First-principles data

Compound & System & Method & Remark & Result \\
\hline
β-Si3N4(0001) surface with 6.0 NH2 groups and 6.0 NH groups per nm² & etch step (*N)2(*NH)SiF + HF(g) → (*N)2SiF2···*NH2 (HF adding across the Si-N back bond (to *NH); biaxially strained by +4%), 1.62 nm² cell & transition-state theory on HSE06-D3(BJ)//r2SCAN+rVV10 with a ωB97M-V cluster correction & r2SCAN+rVV10 missed its lab check on barriers; a higher saddle may lie on the way & log10 of the rate constant of crossing the barrier in s⁻¹ (from the adsorbed state, 25 °C) -11.7; log10 of the rate constant of crossing the barrier in s⁻¹ (from the adsorbed state, 250 °C) -1.4; log10 of the rate constant of crossing the barrier in s⁻¹ (from the adsorbed state, 600 °C) 4.1 \\
H-covered Ge(100)-(2×1) at 1 ML (one H per dimer atom) & reaction Ge-H* + ZrCp(NMe2)3 → Ge-NMe2* + ZrH(C5H5)(NMe2)2 (ligand's swap with surface hydrogen), 1.28 nm² cell & transition-state theory on rev-vdW-DF2//r2SCAN+rVV10 & not checked against measurements; a lower path may exist; the products lie above the transition state & log10 of the rate constant of crossing the barrier in s⁻¹ (from the adsorbed state, 100 °C) -0.8; log10 of the rate constant of crossing the barrier in s⁻¹ (from the adsorbed state, 200 °C) 1.9; log10 of the rate constant of crossing the barrier in s⁻¹ (from the adsorbed state, 300 °C) 3.6; log10 of the rate constant of crossing the barrier in s⁻¹ (from the adsorbed state, 400 °C) 4.8 \\
amorphous SiO2 with a free OH density of 1.4 nm⁻² & etch step (*O)3Si(OH) + HF(g) → (*O)2SiF(OH) + *OH (HF breaking the Si-O back bond), at the Si that starts bonded to O at 1.62, O at 1.63, O at 1.65 and O at 1.66 Å, whose 1.66 Å bond breaks, 1.45 nm² cell & transition-state theory on HSE06-D3(BJ)//r2SCAN+rVV10 with a ωB97M-V cluster correction & r2SCAN+rVV10 missed its lab check on barriers; one patch of a glass that a learned potential made; one site of one small amorphous model; the surface is metastable, as it has a lower form & log10 of the rate constant of crossing the barrier in s⁻¹ (from the adsorbed state, 25 °C) -1.3; log10 of the rate constant of crossing the barrier in s⁻¹ (from the adsorbed state, 250 °C) 4.3; log10 of the rate constant of crossing the barrier in s⁻¹ (from the adsorbed state, 600 °C) 7.2 \\
clean Si(111)-2×2 adatom surface & reaction GeH3SiH3(g) → GeH2SiH3* + H* (dissociative adsorption; GeH2SiH3 goes to the Si adatom and H to the Si rest atom) at an adatom and the nearest rest atom (bare Si and bare Si), 1.54 nm² cell & transition-state theory on r2SCAN+rVV10 & this method missed its lab check on barriers & log10 of the rate constant of crossing the barrier in s⁻¹ (from the adsorbed state, 800 °C) 11.1; log10 of the rate constant of crossing the barrier in s⁻¹ (from the adsorbed state, 1000 °C) 11.3 \\